Computed values

r²SCAN predicts that Ir₄Al₈B (I4₁/acd) has a dNN(Ir–B) of 2.16 Å and a dNN(Ir–Al) of 2.57 Å.
r²SCAN+rVV10 gives Ag3SbSe4 (Pmn21) a dNN(Sb–Se) of 2.52 Å and a dNN(Ag–Se) of 2.59 Å.
r²SCAN+rVV10 gives Cs₃Ce₃SnSe₈ (R-3m) a dNN(Sn–Se) of 2.84 Å, a dNN(Ce–Se) of 2.94 Å and a dNN(Cs–Se) of 3.60 Å.
r²SCAN+U predicts that Cs3Na2PuCl9 (P-3m1) has a dNN(Pu–Cl) of 2.60 Å, a dNN(Na–Cl) of 2.63 Å and a dNN(Cs–Cl) of 3.46 Å.